r²SCAN+rVV10 shifted to the HSE06 gap gives Cs2GeSe3 (C2/m, No. 12) a real part of the refractive index for E ∥ b at 589 nm of 2.08, a principal refractive index at 589 nm (14° from a) of 2.22 and a principal refractive index at 589 nm (axis inclined 48° to c) of 2.26. r²SCAN shifted to the HSE06 gap gives Zn2CuF6 (P2_1/c, No. 14) a real part of the refractive index for E ∥ b at 589 nm of 1.46, a principal refractive index at 589 nm (axis inclined 47° to c) of 1.48 and a principal refractive index at 589 nm (18° from a) of 1.51. r²SCAN shifted to the HSE06 gap gives KDyC2O6 (C2/c, No. 15) a principal refractive index at 589 nm (axis inclined 25° to c) of 1.56, a real part of the refractive index for E ∥ b at 589 nm of 1.69 and a principal refractive index at 589 nm (45° from a) of 1.69. r²SCAN shifted to the HSE06 gap predicts that Ba2TcF8 (C2/m) has a real part of the refractive index for E ∥ b at 589 nm of 1.51, a principal refractive index at 589 nm (axis inclined 30° to c) of 1.53 and a principal refractive index at 589 nm (10° from a) of 1.55. r²SCAN+rVV10 shifted to the HSE06 gap gives C12H11Br4NO2 (P2_1, No. 4) a principal refractive index at 589 nm (axis inclined 30° to c) of 1.73, a real part of the refractive index for E ∥ b at 589 nm of 1.75 and a principal refractive index at 589 nm (13° from a) of 1.78. r²SCAN shifted to the HSE06 gap gives Nd2LiHO3 (Immm, No. 71) a refractive index at 589 nm for light polarized along a of 2.18, a real part of the refractive index for E ∥ b at 589 nm of 2.15 and a n (E ∥ c, λ = 589 nm) of 2.27. r²SCAN+U shifted to the HSE06 gap gives CsMnInF6 (Imma) a refractive index at 589 nm for light polarized along a of 1.48, a real part of the refractive index for E ∥ b at 589 nm of 1.47 and a n (E ∥ c, λ = 589 nm) of 1.48. r²SCAN shifted to the HSE06 gap gives Na2Ti(PO4)2 (P-3) a n_o(589 nm) of 1.75 and a n (E ∥ c, λ = 589 nm) of 1.74. r²SCAN shifted to the HSE06 gap predicts that TlPb2TaO6 (C2/m) has a real part of the refractive index for E ∥ b at 589 nm of 2.50, a principal refractive index at 589 nm (axis inclined 3° to c) of 2.53 and a refractive index (589 nm, nearly ⊥ bc plane) of 2.58. r²SCAN shifted to the HSE06 gap gives SnMnCu2SeS3 (Cm, No. 8) a RI at 589 nm (vibration direction 46° from b) of 2.98, a principal refractive index at 589 nm (44° from a) of 3.02 and a principal refractive index at 589 nm (axis inclined 32° to c) of 3.34. r²SCAN+rVV10 shifted to the HSE06 gap predicts that TaTe2Br6 (P-1, No. 2) has a principal refractive index at 589 nm (axis inclined 38° to c) of 2.44, a RI at 589 nm (vibration direction 8° from b) of 2.66 and a principal refractive index at 589 nm (44° from a) of 2.97. r²SCAN+rVV10 shifted to the HSE06 gap predicts that C8H7NO6 (P2_1/m, No. 11) has a real part of the refractive index for E ∥ b at 589 nm of 1.47, a principal refractive index at 589 nm (axis inclined 29° to c) of 1.79 and a principal refractive index at 589 nm (40° from a) of 1.89. r²SCAN+rVV10 shifted to the HSE06 gap predicts that Ag2YHoTe4 (Cmm2, No. 35) has a refractive index at 589 nm for light polarized along a of 3.76, a real part of the refractive index for E ∥ b at 589 nm of 3.75 and a n (E ∥ c, λ = 589 nm) of 3.68. r²SCAN shifted to the HSE06 gap+SOC predicts that Bi2InK3 (Ibam, No. 72) has a refractive index at 589 nm for light polarized along a of 2.80, a real part of the refractive index for E ∥ b at 589 nm of 2.76 and a n (E ∥ c, λ = 589 nm) of 3.27. r²SCAN+rVV10 shifted to the HSE06 gap gives SrGa2I6 (R3) a n_o(589 nm) of 2.18 and a n (E ∥ c, λ = 589 nm) of 2.15. r²SCAN+rVV10 shifted to the HSE06 gap gives C18H12F4MnN2O6 (P-1, No. 2) a principal refractive index at 589 nm (22° from a) of 1.57, a principal refractive index at 589 nm (axis inclined 32° to c) of 1.85 and a RI at 589 nm (vibration direction 29° from b) of 1.89.